| formula | system | functional | remark | thermodynamic threshold (T = 0 K) [eV] |
|---|---|---|---|---|
| gas-phase ion-pair formation e⁻ + 1,3-C4H6 → C2H3⁺ + C2H3⁻ + e⁻ | parent molecule: 1,3-butadiene | r²SCAN-D4//ωB97X-D3(BJ) | not checked against measurements | 12.91 |